[r2SCAN] Ba2 Ca1 La1 Te4 (P2/m): mean separation ⟨d⟩ between barium and its 6 closest neighbors = 3.478 Å
[PBEsol] Ba1 H1 N1 Sr1 (Cm): mean separation ⟨d⟩ between barium and its 6 closest neighbors = 2.794 Å, mean separation ⟨d⟩ between strontium and its 6 closest neighbors = 2.690 Å
[HSE06] BaSrBi4S12 (C2/m): mean separation ⟨d⟩ between barium and its 6 closest neighbors = 3.159 Å, mean separation ⟨d⟩ between strontium and its 6 closest neighbors = 3.091 Å